DFT results

According to r2SCAN+U shifted to the HSE06 gap, PdNi2F8 (C2/m) has a refractive index at 589 nm (at 7° from c) of 1.82, a refractive index at 589 nm (along b) of 2.04 and a refractive index at 589 nm (nearly perpendicular to the bc plane) of 2.07.

According to r2SCAN+U shifted to the HSE06 gap, CoCs2TeO6 (C2/m) has a refractive index at 589 nm (along a) of 1.87, a refractive index at 589 nm (along b) of 1.89 and a refractive index at 589 nm (along c) of 2.24.